Calculated properties

NaLi3Np2S6 (C2/m) by r²SCAN => Np–S nearest-neighbor distance 2.54 Å, Li–S nearest-neighbor distance 2.59 Å, Na–S nearest-neighbor distance 2.81 Å
Ba3LuRu2O9 (P63/mmc) by r²SCAN => unsigned quadrupole coupling constant (QCC) of Ru 103 MHz, frequency of the uppermost Ru NQR line 31.0 MHz
Rb2CuMgF6 (P4/mmm) by r²SCAN => average volume per atom 13 Å3/atom
BaGeS2 (P21/c) by r2SCAN+rVV10 => main component V_zz of the EFG tensor at Ba 8.77 ×10²¹ V/m², Ba quadrupolar asymmetry parameter η_Q 0.31, unsigned quadrupole coupling constant (QCC) of Ba 50.1 MHz, frequency of the uppermost Ba NQR line 25.4 MHz, main component V_zz of the EFG tensor at Ge -12.7 ×10²¹ V/m², Ge quadrupolar asymmetry parameter η_Q 0.42
Ba2In5P5 (Pnma) by r2SCAN+rVV10 => splitting of the top two valence bands 0.00 eV
KReF6 (R-3m) by r²SCAN => heat of formation -2.6 eV atom⁻¹
Ba3Hg10In (Immm) by r²SCAN => hyperbolic window width 0.00 eV, average interband contribution to Im(ε) in the 800–2500 nm range 48
Y6InGe2Te3 (C2/m) by r2SCAN+rVV10 => bare Drude plasma energy 2.02 eV, lowest unscreened intraband plasma energy over electric-field directions 1.55 eV, lowest bulk plasmon energy 14.77 eV, solar energy absorption of an opaque layer 60 %, visible light transmittance of a 10 nm film 44 %, hyperbolic window width 0.00 eV